At the HSE06-D3(BJ)//r2SCAN+rVV10 level, the reaction MoCl5 → MoCl4* + Cl* on non-crystalline SiO2 with an areal fluorine density of 4.1 atoms nm⁻² (cell footprint 1.45 nm²) (remark: not checked against measurements; one patch of a glass that a learned potential made; the slab has a lower form) shows an E(adsorbed products) − E(separated reactants) of -1.15 eV. According to HSE06 on r2SCAN+rVV10 geometries, a free-standing HfO2 slab (parent phase: polar orthorhombic Pca21, orientation: (010), cation layers: 4) (polar direction c, at the film's own equilibrium in-plane lattice, areas of the bulk-truncated cell, no surface passivation) (remark: not checked against measurements; the k-mesh can miss a band edge) has an electron affinity from the bulk CBM, averaged over both surfaces of 2.57 eV. At the r2SCAN+rVV10 level, the polar Pca2₁ phase of ZrO2 with 6.25 cat.% Ce ((111) film, -3% biaxial strain, Zr30Ce2O64 SQS cell, homogeneous polarization switching via the tetragonal phase) (remark: not checked against measurements) shows an activation barrier for ferroelectric switching of 26.8 meV per formula unit, an energy of the switched state relative to the initial state, with the dopant sites unchanged of 9.9 meV per formula unit, a c-axis spontaneous polarization, half the polarization change on switching of 56.8 μC cm⁻² and a spontaneous polarization along the film normal of 34.3 μC cm⁻². At the LC-ωPBE-D3(BJ)/SMD//B3LYP-D4 level, the aqueous cleavage of the Si-Si bond of Si(AsH2)(SiH3)(OH)-SiH3 (a cluster model of silicon with arsenic) by HF (associative pathway, 3 additional explicit waters, etchant concentration 1 mol/L) (remark: this method missed its lab check; the change with temperature is unreliable) shows a log₁₀(k_TST/s⁻¹) per bond (80 °C, [etchant] = 1 M) of -5.2. According to DD-PBE0, H_i defect in amorphous In-Ga-Zn oxide, cation ratio In:Ga:Zn = 2:3:1 (per-site values, averaged) (remark: a learned potential made the glass; not checked against measurements; only 13 of 32 sites gave a value; in r2SCAN it would probably ionise first at some sites; a larger cell would probably lower r2SCAN's barrier at some sites) has a lowest elementary-step barrier for H leaving a metal to become a hydroxyl, charge -1 of 1.19 eV. According to r2SCAN+rVV10, a C atom (in C6H15NSi; bonded to H, N and 2 C; one of 2 alike) of reacted SiH3(NiPr2) (split into C6H16NSi (on W) and H (on W)) on clean W(110) surface (adsorbate coverage of 0.88 per nm²) (remark: other products may be lower) has a length of the C–H bond of 1.09 Å, a length of the C–N bond of 1.51 Å, a d_min(C–C) of 1.53 Å, an upper end of the C–C bond-length range of 1.54 Å and a Δz above the uppermost heavy atom of the adsorbate-free surface of 3.0 Å. At the HSE06 hybrid DFT level, one added water molecule (whole or as two hydroxyls) in amorphous In2O3 (at a site beside a void where it rests at charge 0 as two hydroxyls, with O bonded to In at 2.18 Å, In at 2.22 Å, In at 2.27 Å, and O bonded to In at 2.19 Å, In at 2.20 Å, In at 2.35 Å, Fermi level at the conduction band minimum, against water vapour) (remark: a learned potential made the glass; not checked against measurements, and a related check on crystals missed; without dispersion; one site in one model) shows an E^f (q = 0) of -0.68 eV. At the ωB97M-V//ωB97X-D3(BJ) level, the gas-phase dissociative electron attachment e⁻ + CF3COMe → CF3CO + CH3⁻ (parent molecule: 1,1,1-trifluoroacetone) (remark: not checked against measurements) shows a 0 K thermochemical limit for the reaction of 3.78 eV.